PBEsol gives La3Rh2In3 (P-1) an average DOS within approximately ±0.4 eV of the Fermi level of 0.582 states/eV per atom. vdW-DF2 predicts that a neutral S interstitial in MnS2 (Pm) (24-atom cell) has an average DOS within approximately ±0.4 eV of the Fermi level of 0.313 states/eV per atom, a total spin moment ms of the cell of 0.009 μ_B and a largest single-site spin moment (m_max) of 2.557 μ_B.